Computed values

NiAl (Pm-3m), Be on Ni's site by optB86b-vdW on r2SCAN geometries (remark: not checked against measurements) => solution energy of Be relative to bulk Be and bulk Ni 1.40 eV
gas-phase activation of PH₃ by Rh(acac)(CO) to give the oxidative-addition product RhH(acac)(PH₂)(CO), acac: acetylacetonate by ωB97X-D3(BJ) (remark: the bond is only partly broken in the product) => 298 K reaction entropy at 1 bar -150.6 J/(mol K), change in zero-point energy on reaction 6.9 kJ mol⁻¹
SiH₃Cl adsorbate on tetragonal MoSi₂(112) (Si termination) precovered with CO at 9.7 nm⁻², slab cell with a surface area of 1.24 nm² by rev-vdW-DF2 (remark: the surface itself rearranges; the layer rearranges into a lower form than its reference; an adsorbed state may be short-lived; the layer has a lower arrangement that the search missed; may include a further rebuilding of the surface) => silicon–hydrogen bond length in the adsorbate 1.48 Å, silicon–chlorine bond length in the adsorbate 2.09 Å
Si(100)-(2×1) with one Si–NH₂ and one Si–H on every dimer (same-side NH₂ ordering along the row), reaction N-H* + SiH2(NEt2)2 → N-SiH2(NEt2)* + HNEt2 (first ligand exchange), A_cell = 1.18 nm² by r2SCAN+rVV10 (remark: this method missed its lab check on barriers; a higher saddle may lie on the way; crowded by its periodic images) => intrinsic activation energy (adsorbed state to transition state) 1.01 eV, energy of the activated complex with the isolated reactants taken as zero 0.33 eV, overall kinetic barrier (largest E_later − E_earlier over all pairs of states, counting desorption) 1.01 eV
amorphous Ga-Zn oxide (Ga:Zn = 1:1), Ga atom (bonded to 4 O; 3.29 Å from the defect) at an O vacancy holding two H (charge 0; as two H on metals; the missing O was bonded to 2 Ga and 1 Zn; nearest metals Ga at 1.7 Å, Ga at 2.9 Å, Ga at 3.1 Å, Zn at 3.6 Å and Ga at 3.7 Å) by LAK on r2SCAN geometries (remark: such values missed their lab check; a learned potential made the glass; includes a lasting rearrangement of the glass) => quadrupole interaction constant C_Q of the ⁷¹Ga nucleus 13.2 MHz
AlCTa₂ (P6₃/mmc), point defect Mg(Al) by PBEsol on r2SCAN geometries (remark: not checked against measurements) => solution energy of Mg relative to bulk Mg and bulk Al 0.94 eV
cleavage of the Si-Si linkage in the Si cluster model SiH₃-SiH₃ by aqueous F⁻, 2 additional explicit water molecules, 1 M etchant, associative mechanism by PBE0-D3(BJ)/SMD//B3LYP-D4 (remark: this method missed its lab check; no saddle was found, so a constrained structure stands in for it) => relative Gibbs energy of the third transition state (Si-O bond formation, 25 °C, separated reactants = 0) 83.6 kJ mol⁻¹
reaction of [VO(H₂O)₅]²⁺ with C₃H₂O₄²⁻ in water to give [VO(C₃H₂O₄)(H₂O)₃] and 2 H₂O, ligand, in any protonation state: malonate by LC-ωPBE-D3(BJ)/SMD//B3LYP-D4 with no outer waters (remark: the same calculation in ωB97M-V/SMD missed its lab check; the method's mean absolute error on like measurements is 10.4 log units) => log10 of the complex formation constant at 25 °C 22.9